DFT results

| crystal | system | method | Hirshfeld spin population on the methanethiolato ligand |
|---|---|---|---|
| gaseous AlCl2(SMe)⁻ | doublet, anion of: dichloro(methanethiolato)aluminium | ωB97X-D3(BJ) | 0.12 |